DFT results

When tetragonal Mg$_{4}$PtCu [I422, #97] is calculated with BLYP, the formation energy from the elements is -0.52 eV/atom.
When rhombohedral InAl$_{2}$BAs$_{4}$ [R3m, #160] is calculated with DFT (LDA), the formation energy from the elements is -0.10 eV/atom.
When Ag3SO4F [P-43m] is calculated with r²SCAN+D4, the formation energy from the elements is -1.05 eV/atom.
We ran PET-OMat-S (machine-learned potential) on LaCN2Br [P21/m] and found that its formation energy from the elements is -1.25 eV/atom.
When tetragonal BaZn$_{2}$InSn [I$\bar{4}$m2, #119] is calculated with DFT-HSE06, the formation energy from the elements is -0.40 eV/atom.
We ran r²SCAN+SOC on HfTaMo2C4 [Cmmm] and found that its formation energy from the elements is -0.42 eV/atom.
When cubic Cd$_{4}$LaY [F$\bar{4}$3m, #216] is calculated with PET-MAD-S 1.6 (machine-learned potential), the formation energy from the elements is -0.38 eV/atom.
We ran PET-MAD-S 1.6 (machine-learned potential) on hexagonal Au$_{5}$Ag [P$\bar{6}$2m, #189] and found that its formation energy from the elements is 0.00 eV/atom.
We ran DFT-HSE06 on monoclinic TiHfMoSi$_{6}$ [P2, #3] (remark: doubtful: it includes the strain energy of another functional's geometry) and found that its formation energy from the elements is -0.52 eV/atom.
We ran SG4 on tetragonal YRu$_{2}$GeAs [I4mm, #107] and found that its formation energy from the elements is -0.76 eV/atom.
When C40 tungsten disilicide is calculated with DFT-HSE06, the formation energy from the elements is -0.30 eV/atom. In experiments on WSi2 (tetragonal, I4/mmm), the formation enthalpy is -92.9 kJ/mol.
When tetragonal ZrAl$_{2}$Ga [P4/mmm, #123] is calculated with PET-OMAD-S (machine-learned potential), the formation energy from the elements is -0.50 eV/atom.